First-principles data

formula & symmetry & system & theory & remark & result & experiment \\
\hline
Si$_2$CGe & P3m1 & - & PBE & - & DOS near E$_F$ (about ±0.2 eV) 0.256 states/eV per atom; ⟨v$_F$⟩ 5.618 10⁵ m/s & - \\
InSe (indium selenide) & - & Ge on the In site (Ge$_\text{In}$) in a sheet, sublattice concentration 1/24 & PBE & - & calculated largest gap near E$_F$ 1.256 eV; calculated energy gap between occupied and unoccupied states 0.000 eV & - \\
MnPS$_3$ & C2/m & 2D sheet, 1 layer thick & LDA & not the ground state & net magnetization 0.95 μB per atom & - \\
B$_8$As$_4$Bi$_3$Sb & I-4m2 & - & PBEsol & doubtful: it includes the strain energy of another functional's geometry & B$_2$AsSb–B$_2$AsBi mixing energy (P-4m2 endmembers as reference) 2.794 meV/atom & - \\
IrPtAu$_2$ intermetallic & P-6m2 & (11-20) facet, thickness t = 8.3 Å & r2SCAN & - & work function Φ 5.07 eV & - \\
Ga$_3$P$_2$As(0 1 0) surface & Imm2 & thickness t = 5.9 Å & RPBE & doubtful: it includes the strain energy of another functional's geometry & γ$_{surf}$ 0.65 J/m² & - \\
MgZn$_3$S$_2$Se$_2$(11-20) surface & P3m1 & thickness t = 4.0 Å & PW91 & doubtful: it includes the strain energy of another functional's geometry & γ$_{surf}$ 0.34 J/m² & - \\
TaNbN (tantalum niobium nitride) & P4/nmm & (1 0 0) facet, thickness t = 7.9 Å & PBE & - & DOS near E$_F$ (about ±0.2 eV) 0.726 states/eV per atom & - \\
LaPdGa$_6$ intermetallic & P4/mmm & neutral La-site vacancy (V$_\text{La}$), cell size N$_{atoms}$ = 32 & r2SCAN & - & DOS near E$_F$ (about ±0.4 eV) 0.309 states/eV per atom & - \\
PbCdSeTe & R3m & - & PBEsol & without LO-TO splitting & maximum zone-center phonon frequency (no LO-TO splitting) 131 cm^-1 & - \\
Ca$_3$NP & Pm-3m & - & r²SCAN+rVV10 & - & electron band mass 0.31 m₀ & - \\
orthorhombic MgGeN$_2$ & - & Cu on the Mg site (Cu$_\text{Mg}$), sublattice concentration 1/8 & SevenNet-0 (machine-learned potential) & - & substitution energy E$_{sub}$ 3.25 eV & - \\
CoNiSi$_4$ (cobalt nickel silicide) & P4/mmm & - & LDA & - & DOS near E$_F$ (about ±0.4 eV) 0.196 states/eV per atom & - \\
In$_4$AlP$_3$As$_2$(0 1 0) surface & Cm & thickness t = 6.2 Å & PBEsol & - & IP 5.24 eV & - \\
beta-Ge3N4 & P63/m & (0001) surface, 7.7 Å film & HSE06@PBE & - & EA 4.87 eV & - \\
W$_4$SSe$_7$ & P3m1 & neutral Se-site vacancy (V$_\text{Se}$) (site 2 of 7), pure-element reservoirs, 36-atom supercell & optB88-vdW & doubtful: it includes the strain energy of another functional's geometry & energy of formation 2.61 eV & - \\
SiCO4 & C2221 & (110) surface, 4.5 Å film & PBE & - & γ$_{surf}$ 0.42 J/m² & - \\
Sc2CN & P4/mmm & - & PBE & - & DOS near E$_F$ (about ±0.4 eV) 0.432 states/eV per atom & - \\
Al$_3$As$_2$Sb(11-20) surface & P3m1 & thickness t = 10.3 Å & HSE06@PBE & - & calculated bandgap energy 1.10 eV & - \\
HfZrCl$_8$ (hafnium zirconium chloride) & P2 & - & PBE+D3(BJ) & - & HfCl$_4$–ZrCl$_4$ mixing energy (P-1 endmembers as reference) -0.107 meV/atom & - \\
CoIrNi2Si4 & P21/m & - & GFN1-xTB (tight binding) & doubtful: it relaxed to a cell whose proportions differ from the given one's by over 8% & Debye temperature from elastic wave velocities 369.2 K & - \\
Ga$_3$AlN$_4$ (gallium aluminum nitride) & Cm & - & HSE06 & - & calculated largest gap near E$_F$ 3.736 eV; calculated energy gap between occupied and unoccupied states 3.736 eV & Al0.25Ga0.75N (alloy): optical gap 4.2 eV (film, nanostructure, 10 K, approximate absorption edge, waveguide layer in GaN quantum dot heterostructure, photoluminescence excitation) \\
Fe$_2$PtNi intermetallic & Pmmm & (1 1 0) facet, thickness t = 8.5 Å & PBE & - & net magnetization 1.69 μB per atom & - \\
Ga$_6$P$_2$AsSb$_3$ & Pm & neutral Ga-site vacancy (V$_\text{Ga}$) (site 1 of 6), pure-element reservoirs, 24-atom supercell & r2SCAN & doubtful: it includes the strain energy of another functional's geometry & energy of formation 2.04 eV & - \\